r²SCAN shifted to the HSE06 gap predicts that SnCaO₃ (I4/mcm, no. 140) has an ordinary-ray index of refraction at a wavelength of 589 nm of 1.93 and an index of refraction along c at a wavelength of 589 nm of 1.95.

r²SCAN shifted to the HSE06 gap gives Ag₂NO₃Cl (Pnma, no. 62) a refractive index at 589 nm for light polarized along a of 1.96, a refractive index along the b axis at 589 nm of 2.09 and an index of refraction along c at a wavelength of 589 nm of 1.92.

r²SCAN+rVV10 shifted to the HSE06 gap gives C₁₂H₃₂Se₂Si₄ (P1̄, no. 2) a n(589 nm) at 23° from the b axis of 1.70, a n(589 nm) at 25° from the a axis of 1.71 and a n(589 nm) at 38° from c of 1.78.

r²SCAN+rVV10 shifted to the HSE06 gap predicts that K₂SiO₂(OH)₂·5H₂O (P2₁, no. 4) has a n(589 nm) at 40° from c of 1.49, a refractive index along the b axis at 589 nm of 1.49 and a n(589 nm) at 47° from the a axis of 1.50.

r²SCAN shifted to the HSE06 gap with spin–orbit coupling gives Cs2Pt3Po4 (Fmmm) a refractive index at 589 nm for light polarized along a of 3.61, a refractive index along the b axis at 589 nm of 3.73 and an index of refraction along c at a wavelength of 589 nm of 2.71.

r²SCAN+rVV10 shifted to the HSE06 gap predicts that AlAuS₂ (Pccm, no. 49) has a refractive index at 589 nm for light polarized along a of 2.34, a refractive index along the b axis at 589 nm of 2.69 and an index of refraction along c at a wavelength of 589 nm of 2.97.

r²SCAN+rVV10 shifted to the HSE06 gap gives EuH₄P₂O₈ (P1, no. 1) a n(589 nm) at 38° from c of 1.58, a n(589 nm) at 14° from the a axis of 1.62 and a n(589 nm) at 50° from the b axis of 1.63.

r²SCAN+rVV10 shifted to the HSE06 gap predicts that PtCeBr₆ (C2/m, no. 12) has a refractive index along the b axis at 589 nm of 2.26, a n(589 nm) at 16° from the a axis of 2.52 and a n(589 nm) at 27° from c of 3.19.

r²SCAN+rVV10 shifted to the HSE06 gap predicts that FrZnCmTe₃ (Cmcm, no. 63) has a refractive index at 589 nm for light polarized along a of 2.95, a refractive index along the b axis at 589 nm of 2.67 and an index of refraction along c at a wavelength of 589 nm of 2.94.

r²SCAN shifted to the HSE06 gap predicts that ScHo₃O₆ (R3̄, no. 148) has an ordinary-ray index of refraction at a wavelength of 589 nm of 1.95 and an index of refraction along c at a wavelength of 589 nm of 1.94.

r²SCAN+U shifted to the HSE06 gap predicts that La3CeO4Cl4 (Pmm2) has a refractive index at 589 nm for light polarized along a of 1.96, a refractive index along the b axis at 589 nm of 1.95 and an index of refraction along c at a wavelength of 589 nm of 1.92.

r²SCAN shifted to the HSE06 gap predicts that RbBe2B2O4(BO3) (Pmn21) has a refractive index at 589 nm for light polarized along a of 1.57, a refractive index along the b axis at 589 nm of 1.56 and an index of refraction along c at a wavelength of 589 nm of 1.53.